Task: estimate the LDA result for the Sr$_4$Ti$_3$O$_{10}$ member of the Ruddlesden-Popper homologous series ((001) film at -0.5% biaxial strain, space group Cmce, the ideal Ruddlesden-Popper cell's axes a ≤ b) (remark: the same calculation in PBEsol on the r2SCAN+rVV10 structure missed its lab check).
Answer: optical permittivity along a 5.78, optical permittivity along b 5.78 and optical permittivity along c 5.52

Q: What does rev-vdW-DF2//r²SCAN+rVV10 give for the reaction Al(CH3)3(g) → Al(CH3)2* + CH3* (dissociative adsorption; Al(CH3)2 goes to the Ga rest atom and CH3 to the Ga adatom) at an adatom and the nearest rest atom (bare Ga and bare Ga) on clean GaN(0001)-2×2 with Ga adatoms (1.05 nm² cell) (remark: not checked against measurements)?
A: The reaction energy (from the separated reactants to the product) is -1.73 eV.